Simulation summary

Q: What does HSE06 hybrid DFT give for a Hf vacancy (VHf) in polar orthorhombic HfO2 in Pca2_1, orthorhombic (total spin moment of 1 μB in the -3 charge state and 0 μB in the -4 charge state, with a metastable structure in the -4 charge state) (remark: one charge is never the lowest (negative U); such energies were too low in their lab check)?
A: The vertical luminescence energy for conduction-band electron capture, initial defect charge -3 is 2.49 eV, the optical ionization energy (vertical) for electron detrapping from charge -4 is 5.55 eV, the vertical emission energy for radiative hole capture at charge state -4 is 0.54 eV and the vertical photoionization energy for hole emission from charge state -3 is 3.60 eV.